When a C atom (bonded to 4 C; one of 2 alike) of intact adsorbed 2,2,6,6-tetramethyl-3,5-heptanedione (enol) on bare Cu(111) (coverage 0.67 per nm²) is calculated with r2SCAN ΔSCF on r2SCAN+rVV10 geometries (remark: its lab check passed, but had no case like this), the BE(C 1s) relative to the Fermi edge with single-line experimental calibration is 285.49 eV.
We ran HSE06 ΔSCF on r2SCAN+rVV10 geometries on a C atom (bonded to 3 H and Al; one of 2 alike) of intact adsorbed AlMe2(OiPr) on β-Si3N4(0001) with 6.0 F and 6.0 NH per nm² (coverage 0.67 per nm²) (remark: its lab check passed, but had no case like this; at best metastable, as a reacted form is lower) and found that its C 1s core ionization energy (relative to the vacuum level of the surface with no adsorbate, calibrated using one experimental peak) is 288.42 eV.
We ran PBEsol ΔSCF on r2SCAN+rVV10 geometries on a C atom (in CH3; bonded to 3 H, and to Ti of the surface) of the adsorbed product of the step AlMe3 → AlMe2* + Me* on clean (110) face of TiO2 in the rutile structure (adsorbed at a surface density of 0.87 × 10¹⁴ per cm²) (remark: its lab check passed, but had no case like this; the product may have lower forms) and found that its C 1s core ionization energy (relative to the vacuum level of the surface with no adsorbate, calibrated using one experimental peak) is 288.36 eV.
When a C atom (in C9H21O3Ti; bonded to 3 H and C; one of 6 alike) of the adsorbed product of the step O-H* + Ti(OiPr)4 → O-Ti(OiPr)3* + iPrOH on chlorinated α-Al2O3(0001), with 5.1 terminal Cl and 5.1 bridging OH per nm² (coverage 0.73 per nm²) is calculated with PBEsol ΔSCF on r2SCAN+rVV10 geometries (remark: its lab check passed, but had no case like this; the product may have lower forms), the C 1s core ionization energy (relative to the vacuum level of the surface with no adsorbate, calibrated using one experimental peak) is 291.10 eV.